DFT results

| Crystal | Space group | Case | Functional | Remark | Result |
|---|---|---|---|---|---|
| InGaZnO4 (amorphous) | - | Ga atom (bonded to 4 O; 3.45 Å from the defect) at interstitial H (charge -1; as a hydroxyl; nearest metals Zn at 2.4 Å, Ga at 2.4 Å, Zn at 2.7 Å, In at 3.1 Å and In at 3.3 Å) | HSE06 on r²SCAN geometries | such values missed their lab check; a learned potential made the glass; metals trap two of the electrons, and in HSE06 such forms are almost never as stable as charge +1; includes a lasting rearrangement of the glass | ⁷¹Ga QCC (C_Q) -18.6 MHz |
| SiH4* → SiH3* + H* on Mo(110) precovered with 10.7 Si/nm² | - | 1.12 nm² cell | r²SCAN+rVV10//rev-vdW-DF2 | not checked against measurements | energy of reaction with all species adsorbed separately -1.26 eV |
| gas-phase dissociation GaH2(SiMe3)⁻ → GaH(SiMe3) + H⁻ | - | - | ωB97M-V//ωB97X-D3(BJ) | not checked against measurements | dissociation energy D_0 3.05 eV |
| gaseous FeF2(CO)4 | - | name: tetracarbonyldifluoroiron | ωB97X-D3(BJ) | a ground state's spin is unsure | largest carbon–iron–fluorine bond angle 176 deg; F-Fe-F bond angle 92 deg |
| polar orthorhombic (Pca21) ZrO2 with Y on 6.25% of the cation sites, compensating vacancies on 1.56% of the O sites and uncompensated vacancies on 3.12% of the O sites | - | stress-free, one quasi-random Zr30Y2O61 cell, single domain, axis 1 the long one and 3 along the polarization as counted from fluorite | PBEsol | not checked against measurements | C11 338 GPa; C22 346 GPa; C33 336 GPa; C23 119 GPa; C13 113 GPa; C12 139 GPa |
| wurtzite-type Al0.67Sc0.33N substituted with calcium on 6.25% of the cation sites and compensating nitrogen vacancies on 2.08% of the nitrogen sites | - | stress-free, one quasi-random Al29Sc16Ca3N47 cell, uniform polarization reversal through the layered hexagonal structure | LDA | the same calculation in r2SCAN+rVV10 missed its lab check; real films switch at far lower fields | intrinsic coercive field for forward switching, from the steepest slope of the energy path 9.2 MV/cm; theoretical intrinsic coercivity from the steepest slope of the polarization-reversal path, backward 4.6 MV/cm |
| W (110), bare | - | reaction CoCp2 → C10H9Co* + H* (by C-H scission; CoCp2 = bis(cyclopentadienyl)cobalt), 1.13 nm² cell | RPBE//r²SCAN+rVV10 | not checked against measurements | reaction energy from the separated reactants to the adsorbed products -0.94 eV |
| Al (aluminum) | Fm-3m | (111) cleavage with W replacing Al atoms at the fracture plane, 3.63 W per nm² or 1 per 4 primitive cells of the plane, neutral cell, cut between atomic planes 2.30 Å apart | r2SCAN | not checked against measurements | energy per unit cross-sectional area to cleave into two relaxed surfaces 2.21 J/m² |
| gas-phase reaction SeH(OEt) → SeH(OH) + C2H4 | - | - | transition-state theory on CCSD(T)//PBE0-D3(BJ) | not checked against measurements | log10 k∞ (s⁻¹) at 200 °C -14.0; log10 k∞ (s⁻¹) at 300 °C -9.2; log10 k∞ (s⁻¹) at 400 °C -5.7 |
| thermal ALD of Al3Ti on Al-terminated Al3Ti(110) from Ti(N(CH3)2)2Cl2, then AlCl3, then H2 | - | doses: 10 Pa for 2 s then 100 Pa for 10 s then 100 Pa for 10 s, with 5 s purges | a mean-field microkinetic model on optB88-vdW//rev-vdW-DF2 (worse than guessing on published processes) | this model missed its lab check; growth from the precursor alone may be false; the model has no sink for the precursor's carbon, so any that stays limits growth; saturation is unsure, as dense layers rebuild the surface; etching, with solid C favoured; that may be false, as this functional puts deposition too far uphill; the amount may depend on the film's assumed reach; the precursor alone deposits more if its residues can form a compound | net growth per cycle (GPC) of Al at 400 °C -11 atoms/nm²; net growth per cycle (GPC) of Ti at 400 °C -3.8 atoms/nm² |
| substitutional copper on an tantalum site in a-TaB2 | - | mean over sites | PBEsol on r²SCAN geometries | not checked against measurements; a learned potential made the glass; some hops end in hardly any well; some hops differ from the host atom's; sites were chosen for an easy hop of the host's atom | ΔQ relative to Ta self-diffusion (ΔEm − Eb, vacancy mechanism, Eb > 0 for attraction) -1.46 eV |
| clean TiN(100) surface | - | reaction Ru(C6H6)(chd) → Ru(chd)* + C6H6* (Ru(C6H6)(chd) = (benzene)(1,3-cyclohexadiene)ruthenium) at a full inhibitor layer of acetylacetone (enol) (bound by Hacac → C5H7O2* + ½ H2; 3.4 per nm²), less one molecule per cell,, 1.78 nm² cell | optB88-vdW//r²SCAN+rVV10 | not checked against measurements; from a constrained structure, not a true saddle; its electronic state is in doubt | activation barrier relative to the adsorbed state 1.51 eV |
| CH3CH(C)NC(CH3)NCH(CH)CH3* → CH3CH(CH)NC(CH3)N* + CH3CHC* on Co(0001) | - | - | rev-vdW-DF2 | this method missed its lab check | activation energy from the adsorbed reactant 0.58 eV |
| monoclinic gallium(III) oxide | - | Sb at the Ga position, octahedral Ga site, neutral, 1e20 defects/cm³ | r²SCAN + T-matrix and Boltzmann transport | this method missed its lab check; the longest shear waves are probably too slow | average rate of phonon scattering by defects at 1 THz from bond-stiffness changes alone 1.1 ns⁻¹ |
| Te-doped polar orthorhombic ZrO2 (Pca2₁) with Te on 6.25% of cation sites | - | stress-free, one quasi-random Zr30Te2O64 cell | PBEsol | not checked against measurements | unit-cell dimension a 5.279 Å; b lattice parameter 5.066 Å; unit-cell edge c 5.081 Å |
| hydrogen interstitial (H_i) in amorphous In-Ga oxide with In:Ga = 3:1 | - | 180-atom sample no. 8, Fermi level at the conduction band minimum, against ½H2 | DD-PBE0 | a learned potential made the glass; not checked against measurements | E_f at the most stable site (q = +1) -1.26 eV; lowest formation energy over sites at charge -1, considering only hydride configurations at -1 0.97 eV |
| Ru(0001)-(2×2) with 0.25 ML of O in hcp sites | - | C atom (bonded to 3 H, and to 3 Ru of the surface) of intact adsorbed CH3, coverage 0.99 per nm² | r²SCAN ΔSCF on r²SCAN+rVV10 geometries | not checked against measurements | C 1s binding energy shift relative to C bonded to 4 H in gas-phase CH4, with the work function of the adsorbate-free surface added -1.78 eV; initial-state component of the C 1s XPS chemical shift with respect to C coordinated by 4 H in gaseous CH4, after addition of the adsorbate-free substrate's work function 2.42 eV; relaxation contribution to the C 1s chemical shift relative to C bonded to 4 H in the free CH4 molecule, after addition of the adsorbate-free substrate's work function -4.20 eV |
| TiN/o-Hf0.5Zr0.5O2/TiN stack in short circuit ((001)-oriented Pca2_1 film, Ti-terminated (111) electrodes) | - | 8 cation planes thick, ordered alloy, rock-salt TiN strained to fit the film, abrupt single-domain model, polarization counted from cubic fluorite, with 1 O removed for each outermost cation at its top interface, polarized away from the top interface | spin-polarized r²SCAN+rVV10 on geometries relaxed without spin | the same calculation in HSE06 missed its lab check; the film became distorted at an interface | φBn at the interface where P points from the electrode into the film 1.07 eV; n-type SBH (polarization into the interface) 0.50 eV; Φp (P pointing away from the interface) 3.51 eV; hole barrier Φh at the interface with positive bound polarization charge 4.08 eV |
| reaction Ru(CH3C(O)CC(CH3)O)(acac)(CO)2* → Ru(acac)(CO)2* + CH3C(O)CC(CH3)O* on Ru/Si-terminated CsCl-type RuSi(110) | - | acac: acetylacetonate | r²SCAN+rVV10//rev-vdW-DF2 | this method puts whole depositions too far uphill | energy of reaction with all species adsorbed separately -0.92 eV |
| MeOH adsorbed on amorphous SiO2 with 4.1 F per nm² | - | coverage 0.69 per nm², intact | r²SCAN+rVV10 | one small patch, and a learned potential made the glass; the surface is metastable, as it has a lower form | shortest hydrogen-to-acceptor distance, O-H···O, with the H from the adsorbate 2.13 Å; largest Δr(C–O) upon adsorption 0.005 Å; largest Δr(O–H) upon adsorption 0.003 Å; largest Δr(C–H) upon adsorption -0.002 Å |
| the gas-phase dissociative electron attachment e⁻ + MoCl2I → MoCl2⁻ + I | - | - | r²SCAN-D4//ωB97X-D3(BJ) | not checked against measurements | 0 K thermochemical threshold energy 0.39 eV |
| the reaction HCO* → CH* + O* on Al/Co-terminated CoAl(110) | - | - | r²SCAN+rVV10//rev-vdW-DF2 | not checked against measurements; the slab's lower magnetic state isn't used | energy of reaction with all species adsorbed separately -0.81 eV |
| gas-phase dissociative electron attachment e⁻ + Me2SO → CH3SO⁻ + CH3 | - | parent molecule: dimethyl sulfoxide | ωB97M-V//ωB97X-D3(BJ) | not checked against measurements | 0 K thermochemical threshold energy 1.25 eV |
| I-loss channel forming AlH2⁻ in DEA to gaseous AlH2I | - | - | B2GP-PLYP-D3(BJ)//ωB97X-D3(BJ) | not checked against measurements | 0 K thermochemical threshold energy 2.68 eV |
| TiSi2 (titanium disilicide) | Fddd | substitutional N (N_Ti) in the off-centre configuration, with a the shortest axis and c the longest | PBEsol + defect scattering theory | not checked against measurements | Tr(Δρ0)/(3c) (c → 0) 28.1 μΩ cm per at.% |
| Σ83 (735)[11-2] symmetric tilt grain boundary in CsCl-type IrAl | - | - | RPBE | not checked against measurements | work of separation 2.71 J/m² |
| Zr–Au pair (neutral atoms, isolated) | - | lowest electronic state found, relative to the separate atoms | scalar-relativistic ωB97M-V | not checked against measurements | pair potential V(r) at r = 1.4 Å 40.75 eV; pair potential V(r) at r = 1.5 Å 25.83 eV; pair potential V(r) at r = 1.6 Å 16.18 eV; pair potential V(r) at r = 1.8 Å 5.665 eV; pair potential V(r) at r = 2 Å 0.895 eV; pair potential V(r) at r = 2.2 Å -1.239 eV |
| gaseous SiH2(C2H4) | - | name: (ethylene)dihydridosilicon | binary-encounter-Bethe (BEB) theory on Hartree-Fock orbitals with an ωB97M-V threshold | not checked against measurements | Maxwellian EII rate coefficient at kT_e = 2 eV 3.1e-16 m³/s; Maxwellian EII rate coefficient at kT_e = 3 eV 2.3e-15 m³/s; Maxwellian EII rate coefficient at kT_e = 5 eV 1.4e-14 m³/s; Maxwellian EII rate coefficient at kT_e = 10 eV 6.9e-14 m³/s |
| gaseous SeOF4 | - | name: tetrafluorooxoselenium | binary-encounter-Bethe (BEB) theory on Hartree-Fock orbitals with an ωB97M-V threshold | not checked against measurements | total electron impact ionisation cross-section at 15 eV 0.0799 Å²; total electron impact ionisation cross-section at 20 eV 0.552 Å²; total electron impact ionisation cross-section at 30 eV 2.63 Å²; total electron impact ionisation cross-section at 50 eV 5.32 Å²; total electron impact ionisation cross-section at 70 eV 6.59 Å²; total electron impact ionisation cross-section at 100 eV 7.26 Å² |
| amorphous In-Ga-Zn oxide (In:Ga:Zn = 2:2:1) | - | O atom (bonded to 4 In; 3.04 Å from the defect) at interstitial H (charge +1; as a hydroxyl; nearest metals Ga at 2.5 Å, Ga at 2.5 Å, In at 2.6 Å, Ga at 2.7 Å and In at 3.1 Å) | HSE06 on r²SCAN geometries | such values missed their lab check; a learned potential made the glass | ¹⁷O C_Q -2.04 MHz |
| one W atom on suspended single-layer 1H-WSe2 with one O substituting for Se on the upper side | - | - | rev-vdW-DF2 on r²SCAN+rVV10 geometries | not checked against measurements; the top is a crossing of two electronic states; a trap on the path costs more to leave; from below, a trap on the path costs more to leave; assumes that the spin changes freely; this method shows no barrier at that structure | penetration barrier from below, relative to the landing site -0.13 eV |
| Er-doped polar orthorhombic HfO2 (Pca2₁) with Er on 6.25% of cation sites and charge-compensating vacancies on 1.56% of O sites | - | (111) film at 0% biaxial strain, one quasi-random Hf30Er2O63 cell | r²SCAN+rVV10 | not checked against measurements | average low-frequency dielectric constant at constant strain 20.9; static dielectric constant perpendicular to the film plane at constant strain 20.7; average high-frequency dielectric constant ε∞ 4.67; κ along the long axis a (static, fixed strain) 18.6; εb at fixed strain (static) 22.3; εcc(0) at fixed strain, c being the polar axis 22.0 |